When the (010) facet of YScGe2 (yttrium scandium germanide) in Pmc2_1 (5.6 Å film) is calculated with r²SCAN, the DOS within ~0.2 eV of EF is 0.906 states/eV per atom. When the (100) surface of Ta7Nb in I4/mmm (4.6 Å film) is calculated with r2SCAN+SOC, the DOS within ~0.2 eV of EF is 1.431 states/eV per atom. When the (100) surface of YZnGa3 in I4mm (8.3 Å film) is calculated with r²SCAN, the DOS within ~0.2 eV of EF is 0.285 states/eV per atom. We ran GGA-PBEsol on TaNb2Si2 (tantalum niobium silicide) in P4/mbm and found that its DOS within ~0.2 eV of EF is 0.615 states/eV per atom.